DFT results

r²SCAN gives CoFeN2 (P-4m2, #115) a formation energy per atom of 0.02 eV atom⁻¹. r2SCAN+rVV10 gives K6H4O (R-3c, #167) a calculated E_g^dir of 2.83 eV. r2SCAN+rVV10 gives AlVO4 (R-3, #148) a total magnetic moment per atom of 0.00 Bohr magnetons per atom. r²SCAN gives MnNi2Ag3 (Fd-3m, #227) a total magnetic moment per atom of 0.73 Bohr magnetons per atom. r²SCAN predicts that Re3TcC2 (P-3m1, #164) has a bulk modulus K of 409 GPa. r²SCAN predicts that BaSc2O (P-4m2) (no spin) has a volume per atom of 29.2 Å3/atom. r²SCAN predicts that ScNb3O6 (R-3, #148) has a max. atomic moment of 0.10 μB, a saturation magnetization of 0.00 T and a FM stabilisation energy against the most favourable competing order of -9 meV per magnetic atom. r²SCAN gives Ru5Al6 (Immm, #71) a volume per atom of 14.2 Å3/atom. r²SCAN predicts that MnV2S3 (P63/mcm, #193) has a max. atomic moment of 4.22 μB, a saturation magnetization of 0.00 T and a FM stabilisation energy against the most favourable competing order of -269 meV per magnetic atom. r²SCAN predicts that Sc7Pd40AlSn8 (I4/mmm) has a total magnetic moment per atom of 0.00 Bohr magnetons per atom. HSE gives Se3O4 (R-3, #148) a calculated E_g^dir of 3.40 eV and a calculated band gap with SOC of 3.21 eV. r²SCAN predicts that Zr8Tl5C6 (P2/m) has a volume per atom of 18.4 Å3/atom. r2SCAN+DMFT at 600 K gives Sr6Ru5O18 (R-3) (double counting: following, kelvin: 600) a percentage of magnetic-ion-derived states at the poorer edge of the DMFT gap E_g, reported as 0 if E_g is zero or set by a wide band of 0.00 %. r²SCAN gives the (10-10) surface of Al2GeC (P63/mmc, #194) a surface energy γ of 1.23 J/m^2. r²SCAN predicts that Ti4Ge2C3 (P-3m1, #164) has a volume per atom of 12.5 Å3/atom. r²SCAN predicts that CsK3 (P63/mmc, #194) has a crystal density of 1.18 g/cm^3, an energy relative to competing phases of 9 meV per atom, an energy of cohesion of 0.80 eV atom⁻¹ and a density of states at the Fermi energy of 0.74 per eV per atom. HSE gives YGa6Sb3Se6 (P63mc, #186) a calculated E_g^dir of 1.61 eV. r²SCAN gives FeCoGa2 (P4/mmm, #123) a crystal density of 8.75 g/cm^3, an energy relative to competing phases of 128 meV per atom, an energy of cohesion of 3.83 eV atom⁻¹ and a density of states at the Fermi energy of 0.34 per eV per atom. r2SCAN+U gives Fe13O20 (P21/c, #14) a max. atomic moment of 3.89 μB, a saturation magnetization of 0.00 T and a FM stabilisation energy against the most favourable competing order of -229 meV per magnetic atom. r2SCAN+rVV10 gives GdCu8Cd3GaGe3Te4Se12 (Pm, #6) a volume per atom of 24.0 Å3/atom. r²SCAN predicts that the (001) surface of SrAl3Ge (P4/mmm) has a work function φ of 2.27 eV. the study of adsorption in HSE06+D4 (starting from r2SCAN's structures) predicts that the (0001) surface of Ag2HfTeO6 (P-31c, #163) has an energy of adsorption of H2O from the D4-corrected HSE06 hybrid functional of -0.58 eV, an energy of adsorption of NH3 from the D4-corrected HSE06 hybrid functional of -0.79 eV and a ΔE_ad(H2O) − ΔE_ad(NH3) from D4-corrected HSE06 of 0.21 eV. r²SCAN predicts that the (021) surface of KNa3Al4Te6 (C2/m, #12) has a surface energy γ of 0.34 J/m^2. r2SCAN+rVV10 predicts that RbSbO3 (Pn-3) has a formation energy per atom of -1.81 eV atom⁻¹.